AlMe3 adsorbed on bare Si(100), with buckled dimers (p(2×2)), coverage 0.85 per nm², reacted: split into AlC2H6 (on Si) and CH3 (on Si), 1 Al-C bond opened / r2SCAN+rVV10 / net Bader charge on the adsorbate's original atoms 0.01 e / vacuum level shift on adsorption -0.19 eV
pristine wurtzite ZnO(10-10), reaction HfCl3* → HfCl2* + Cl* (further dissociation; following HfCl4 → HfCl3* + Cl*; the grafted Hf is bonded to three O of the surface), 1.34 nm² cell / transition-state theory on HSE06-D3(BJ)//r2SCAN+rVV10 (remark: not checked against measurements) / log10 of the rate constant of crossing the barrier in s⁻¹ (100 °C) 12.0
pristine molybdenum (110) substrate, C atom (bonded to H and 2 N) of intact adsorbed 1,2,4-triazole, coverage 0.89 per nm² / r2SCAN on r2SCAN+rVV10 geometries / Bader charge of C (ground state) 0.78 e / Bader charge of C (with the core hole, counting its charge) -0.43 e / adsorbate's gain of Bader electrons with the core hole (which overstates the charge transfer) 0.86
amorphous SiO2 surface with 4.1 F atoms per nm², reaction HfCl4 → HfCl3* + Cl* (opening one of the surface's Si-O bonds), 1.45 nm² cell / r2SCAN+rVV10 (remark: one patch of a glass that a learned potential made; the slab has a lower form) / Hf-O distance at the transition state (a bond that the reaction forms) 1.98 Å / Cl-Si distance at the transition state (a bond that the reaction forms) 2.11 Å / Hf-Cl distance at the transition state (a bond that the reaction breaks) 2.73 Å / O-Si distance at the transition state (a bond that the reaction breaks) 2.60 Å / lower bound on the transition state's imaginary frequency 33 cm-1
gas-phase dissociative electron attachment e⁻ + IrMe(CO) → IrMe⁻ + CO / PBE0-D3(BJ)//ωB97X-D3(BJ) (remark: not checked against measurements) / thermochemical threshold energy at 0 K 1.36 eV
clean (111) surface of copper, reaction [C6H6N]* + Hf(OtBu)4 → OtBu* + [C6H6N]Hf(OtBu)3 (Hf(OtBu)4 = tetrakis(tert-butoxo)hafnium) at a full inhibitor layer of aniline (bound by aniline → C6H6N* + ½ H2; 5.4 per nm²), less one molecule per cell,, 1.48 nm² cell / rev-vdW-DF2//r2SCAN+rVV10 (remark: not checked against measurements; a surface atom is drawn up, over an unknown barrier) / reaction energy (from the separated reactants to the adsorbed products) 1.56 eV / reaction energy (from the separated reactants to the separated products) 1.41 eV
single yttrium atom adsorbed on a suspended InSe monolayer / r2SCAN+rVV10+SOC (remark: the same atoms are lower as another defect; such values missed their lab check) / transition level above valence band (+1/0) 1.36 eV / transition level below conduction band (+1/0) 0.69 eV / transition level relative to the vacuum level (+1/0) -4.88 eV / transition level above valence band (0/-1) 1.88 eV / transition level below conduction band (0/-1) 0.17 eV / transition level relative to the vacuum level (0/-1) -4.36 eV
monoclinic HfO2 (P21/c), Ta on Hf's site, charge 0, spin 1/2, about C1 symmetry, nucleus: Hf with 7 O at 2.04 to 2.26 Å, 3.29 Å from the atom with the most spin / HSE06 (remark: hardly checked against measurements for such a metal; the isotropic part lacks core polarization) / principal ¹⁷⁷Hf hyperfine value (smallest in size) 6.59 MHz / principal ¹⁷⁷Hf hyperfine value (middle in size) 6.99 MHz / principal ¹⁷⁷Hf hyperfine value (largest in size) 7.57 MHz
gaseous FeCpH(CO)⁻, anion of: carbonyl(cyclopentadienyl)hydridoiron / ωB97M-V//ωB97X-D3(BJ) / ground-state spin multiplicity 2
gas-phase electron-impact dissociative ionization CFCl2Br + e⁻ → F⁺ + CCl2Br + 2e⁻ / CCSD(T)//ωB97X-D3(BJ) / thermochemical threshold energy at 0 K 21.79 eV
a-InGaZnO4 (cooling rate 3 K/ps), O atom (bonded to 1 Ga and 2 Zn; 3.36 Å from the defect) at an O vacancy (charge 0; the missing O was bonded to 1 In, 1 Ga and 1 Zn; nearest metals Ga at 1.5 Å, Zn at 1.8 Å, In at 1.8 Å, In at 3.4 Å and Zn at 3.4 Å) / LAK on r2SCAN geometries (remark: such values missed their lab check; a learned potential made the glass) / quadrupole coupling C_Q of ¹⁷O 3.59 MHz
orthorhombic Pca2_1 ZrO2 with Al and Gd on 3.12% and 3.12% of the cation sites and compensating V_O on 1.56% of the O sites, stress-free, one quasi-random Zr30AlGdO63 cell / r2SCAN+rVV10 (remark: not checked against measurements) / mean optical permittivity 4.94
orthorhombic AsCoHf (Pnma), r2SCAN structure, axes b < a < c / LAK (remark: its Fermi surface is small, so slight doping could change this greatly) / mean Fermi velocity 2.55 ×10⁵ m/s
Os (P63/mmc) / PBEsol (remark: not checked against measurements) / product ρλ of resistivity and mean free path (constant mean free path, along a) 6.40 ×10⁻¹⁶ Ω m² / product ρλ of resistivity and mean free path (constant mean free path, along c) 4.33 ×10⁻¹⁶ Ω m² / product ρλ of resistivity and mean free path (constant mean free path, averaged over directions) 5.52 ×10⁻¹⁶ Ω m²
electron-impact ion-pair formation from gas-phase ScBr2(NH2) giving ScBr(NH2)⁺ and Br⁻ / r2SCAN-D4//ωB97X-D3(BJ) (remark: not checked against measurements) / thermochemical threshold energy at 0 K 7.70 eV
Ru(0001), with a quarter layer of O in hcp hollows (2×2), Cl atom (in Cl3Ti; bonded to Ti, and to Ru of the surface; one of 2 alike) of the adsorbed product of the step TiCl4 → TiCl3* + Cl*, coverage 0.99 per nm² / r2SCAN+rVV10 (remark: the product may have lower forms) / bond length Cl-Ti 2.48 Å / bond length Cl-Ru (to the surface) 2.43 Å / height above the adsorbate-free surface's top heavy atom 1.3 Å
a free-standing (010) film of 4 cation layers cut from antipolar orthorhombic (Pbca) ZrO2, indexed on a 10.1 × 5.3 × 5.1 Å cell, bare / one-shot HSE06 on r2SCAN+rVV10 orbitals and geometries (remark: not checked against measurements; the k-mesh can miss a band edge) / ionisation energy (mean of both faces) 8.93 eV / electron affinity (mean of both faces) 4.00 eV / computed band gap (counting any surface states) 4.93 eV
amorphous In-Zn oxide (In:Zn = 1:3), Zn atom (bonded to 4 O at 1.88 to 2.17 Å), defect-free, quenched sample 1 / HSE06 on r2SCAN geometries (remark: such values missed their lab check; a learned potential made the glass; the sign means little, as η is near 1) / quadrupole coupling C_Q of ⁶⁷Zn -36.6 MHz
gas-phase dissociative electron attachment e⁻ + Ta(NEt)Cl3 → Ta(NEt)Cl2 + Cl⁻ / PBE0-D3(BJ)//ωB97X-D3(BJ) (remark: not checked against measurements) / thermochemical threshold energy at 0 K 1.37 eV
amorphous Si3N4 surface with 4.3 NH2 nm⁻² and 4.3 NH nm⁻², reaction N-H* + BuCHCH2 → N-(BuCHCH2·H)* (BuCHCH2 = 1-hexene), 1.16 nm² cell, gas at 10 Pa / transition-state theory on optB88-vdW//r2SCAN+rVV10 (remark: r2SCAN+rVV10 missed its lab check on sticking probabilities; its edge-sharing tetrahedra may be unusually reactive; one patch of a glass that a learned potential made; the slab has a lower form) / Arrhenius activation energy of the reaction from the adsorbed state (250 °C) 1.97 eV / log10 of the rate constant of the reaction from the adsorbed state in s⁻¹ (250 °C) -8.5 / log10 of the reverse rate constant in s⁻¹ (250 °C) -8.5 / log10 of the reaction probability per collision (250 °C) -18.6
Ir(EtCp)(CO) adsorbed on Ir(111) / rev-vdW-DF2 (remark: this method missed its lab check) / formation energy (against Ir(s), CH4(g), H2O(g) and H2(g)) 6.64 eV
W-site Re in free-standing WSi2N4 single layer / rev-vdW-DF2 / most stable charge with Fermi level in mid gap 1 e
trigonal NTa2 (P-3m1), boron atoms randomly occupying nitrogen lattice sites, 3.0 per 100 lattice sites, or 9% of the N sites / PBEsol / density of states at the Fermi level 0.37 states/(eV atom)
dissociation of adsorbed NO into adsorbed N and O on Rh(111) / r2SCAN+rVV10//rev-vdW-DF2 (remark: the same calculation in rev-vdW-DF2 missed its lab check; the slab's lower magnetic state isn't used) / activation barrier from the adsorbed reactant 1.53 eV